Computed values

wurtzite GaN with Mg on 16.7% of the cation sites and Zr on 16.7% of the cation sites, (0001) film at -2% biaxial strain, one quasi-random Ga32Mg8Zr8N48 cell by DFT (LDA) (remark: not checked against measurements) → longitudinal sound speed along c at open circuit 7.30 km/s
wurtzite GaN doped with Mg on 12.5% of cation sites and charge-compensated by vacancies on 4.17% of the N sites, stress-free, Ga42Mg6N46 SQS supercell, one configuration by DFT (LDA) (remark: not checked against measurements; the gap is narrow, which makes responses unsure) → longitudinal sound speed along c at open circuit 7.69 km/s